Computed values

| formula | symmetry | case | method | substitution energy [eV] |
|---|---|---|---|---|
| Ga3Al4N7 | Cm | Fe substituting for Ga (site 3 of 3), 1 in 6 | r2SCAN | 1.60 |